Calculated properties

rhombohedral La2NiMnO6 [R-3] by r2SCAN+U -> K/G 2.63, longitudinal acoustic velocity 6.22 km/s, v_t 3.12 km/s, average sound speed v_avg 3.50 km/s, Debye temperature (Θ_D) 460 K, minimum lattice thermal conductivity 1.4 W/m-K
Zn8Au6Ge [R-3, No. 148] by r2SCAN meta-GGA (remark: metallic, and in good metals electrons carry most of the heat) -> K/G 4.00, longitudinal acoustic velocity 3.57 km/s, v_t 1.54 km/s, average sound speed v_avg 1.74 km/s, Debye temperature (Θ_D) 201 K, minimum lattice thermal conductivity 0.55 W/m-K
Sc4RuGa12 [Im-3m] by r2SCAN meta-GGA (remark: metallic, and in good metals electrons carry most of the heat) -> K/G 2.36, longitudinal acoustic velocity 4.85 km/s, v_t 2.52 km/s, average sound speed v_avg 2.82 km/s, Debye temperature (Θ_D) 327 K, minimum lattice thermal conductivity 0.83 W/m-K
NiY3Ge3 [C2/m, No. 12] by r2SCAN meta-GGA (remark: metallic, and in good metals electrons carry most of the heat) -> K/G 1.52, longitudinal acoustic velocity 5.26 km/s, v_t 3.11 km/s, average sound speed v_avg 3.45 km/s, Debye temperature (Θ_D) 374 K, minimum lattice thermal conductivity 0.85 W/m-K
C6H18FeHgN4S5Sb2 [P-1, No. 2] by r2SCAN+rVV10 -> K/G 2.22, longitudinal acoustic velocity 3.07 km/s, v_t 1.63 km/s, average sound speed v_avg 1.82 km/s, Debye temperature (Θ_D) 240 K, minimum lattice thermal conductivity 0.69 W/m-K
AgLa2P2O [C2/m, No. 12] by r2SCAN meta-GGA -> K/G 2.32, longitudinal acoustic velocity 4.67 km/s, v_t 2.44 km/s, average sound speed v_avg 2.73 km/s, Debye temperature (Θ_D) 294 K, minimum lattice thermal conductivity 0.69 W/m-K
Y3C [Immm, No. 71] by r2SCAN+rVV10 (remark: metallic, and in good metals electrons carry most of the heat) -> K/G 1.52, longitudinal acoustic velocity 4.95 km/s, v_t 2.93 km/s, average sound speed v_avg 3.25 km/s, Debye temperature (Θ_D) 327 K, minimum lattice thermal conductivity 0.69 W/m-K
La2YFeSn [P4/mmm] by r2SCAN meta-GGA (remark: metallic, and in good metals electrons carry most of the heat) -> K/G 1.53, longitudinal acoustic velocity 4.05 km/s, v_t 2.39 km/s, average sound speed v_avg 2.65 km/s, Debye temperature (Θ_D) 261 K, minimum lattice thermal conductivity 0.54 W/m-K
AuTi5Sb3 [P63/mcm, No. 193] by r2SCAN meta-GGA (remark: metallic, and in good metals electrons carry most of the heat) -> K/G 1.86, longitudinal acoustic velocity 5.21 km/s, v_t 2.91 km/s, average sound speed v_avg 3.24 km/s, Debye temperature (Θ_D) 366 K, minimum lattice thermal conductivity 0.88 W/m-K
ZnAuAgMn [F-43m, No. 216] by r2SCAN meta-GGA (remark: metallic, and in good metals electrons carry most of the heat) -> K/G 4.35, longitudinal acoustic velocity 3.69 km/s, v_t 1.55 km/s, average sound speed v_avg 1.75 km/s, Debye temperature (Θ_D) 207 K, minimum lattice thermal conductivity 0.60 W/m-K
La4FeZn [C2/c] by r2SCAN meta-GGA (remark: metallic, and in good metals electrons carry most of the heat) -> K/G 2.38, longitudinal acoustic velocity 2.74 km/s, v_t 1.42 km/s, average sound speed v_avg 1.59 km/s, Debye temperature (Θ_D) 153 K, minimum lattice thermal conductivity 0.32 W/m-K
MnSrF5 [C2/c, No. 15] by r2SCAN+U -> K/G 3.09, longitudinal acoustic velocity 5.19 km/s, v_t 2.47 km/s, average sound speed v_avg 2.78 km/s, Debye temperature (Θ_D) 328 K, minimum lattice thermal conductivity 0.88 W/m-K